- [Co(C2H8N2)(OH)(H2O)2]⁺ dissolved in water, trigonal bipyramidal, quartet, ligand bound by 2 amine N; ligand, in any protonation state: ethylenediamine: ωB97M-V/SMD//B3LYP-D4 with no outer waters IAO charge on Co 1.36 e, intrinsic atomic orbital charge on the ethylenediamine ligand 0.27 e, average H2O ligand charge (IAO) 0.08 e, intrinsic atomic orbital (IAO) charge of the hydroxo ligand -0.78 e, q_IAO(most positive H) 0.438 e, Nα − Nβ on Co 2.75